{"formula": "Ni2CoCuSn4", "sg": "P-3m1", "xc": "GGA-PBEsol", "mean density of states in a window of roughly ±0.2 eV centred on E_F [states/eV per atom]": 0.602, "Hill-averaged shear modulus G_H [GPa]": 53.54, "VRH-averaged elastic modulus E [GPa]": 140.1, "single-crystal elastic constant C11 [GPa]": 172.7, "single-crystal elastic constant C12 [GPa]": 102.0, "single-crystal elastic constant C13 [GPa]": 85.35}
{"formula": "Cu2Si3", "sg": "P-3m1", "xc": "AM05", "mean density of states in a window of roughly ±0.2 eV centred on E_F [states/eV per atom]": 0.369}
{"formula": "CuAl2-type iron distannide", "case": "under biaxial strain of -0.8% in the (001) plane", "xc": "PBEsol+DMFT", "calculated bandgap [eV]": 0.0}
{"formula": "As (arsenic)", "sg": "R-3m", "xc": "r2SCAN+D3(BJ)", "theoretical density [g/cm^3]": 4.287, "mean NN distance [Å]": 2.438, "cell parameter a [Å]": 8.466, "lattice parameter c [Å]": 11.22, "avg. NN distance at the As site (3 neighbors) [Å]": 2.438, "measured": "As (gray arsenic (α), R-3m): density 5.73 g/cm³"}